DFT results

| crystal | case | method | remark | perpendicular distance d of the centre of mass from the sheet's central plane [Å] | lateral dist. from CoM to defect center [Å] | Bader charge of the molecule's atoms together [e] | nearest H–C distance (H in the molecule, C in the sheet) [Å] | H-H distance between the molecule's formerly bonded atoms [Å] | max. atomic displacement (sheet) [Å] |
|---|---|---|---|---|---|---|---|---|---|
| one H2 molecule on free-standing graphene with a trivacancy | in a dissociated chemisorbed configuration | r²SCAN+rVV10 | bonds of the sheet break open; one such state, which may not be the lowest | 0.00 | 0.70 | 0.16 | 1.08 | 1.824 | 0.40 |